formula, space group, functional, result
SrMg2BiSb, P3m1, GW (G₀W₀@r²SCAN), computed band gap E_g 1.77 eV
Ag4Br2Cl2F, C2/m, r²SCAN+rVV10, Br atomic magnetic moment μ(Br) 0.12 μ_B; Cl atomic magnetic moment μ(Cl) 0.09 μ_B